DFT results

We ran r2SCAN+rVV10 on cesium barium lead bromide (Cs3BaPb2Br9) (P-3m1, No. 164) and found that its nearest-neighbour Pb–Br distance is 2.93 angstrom, its nearest-neighbour Ba–Br distance is 3.13 angstrom and its nearest-neighbour Cs–Br distance is 3.81 angstrom.

When HfRhCu2 (I4/mmm) is calculated with DFT (r2SCAN), the Fermi-level DOS projected onto Hf 5d orbitals (per eV per Hf atom) is 0.39, the Fermi-level DOS projected onto Rh 4d orbitals (per eV per Rh atom) is 0.19 and the Fermi-level DOS projected onto Cu 3d orbitals (per eV per Cu atom) is 0.086.

We ran DFT (r2SCAN) on CaPt3Al5 intermetallic (Pnma, No. 62) and found that its calculated VBM–CBM gap is 0.00 eV.

We ran DFT (r2SCAN) on MgIn14Sn intermetallic (Amm2, No. 38) and found that its density of states at the Fermi level with spin-orbit coupling is 0.41 per eV per atom.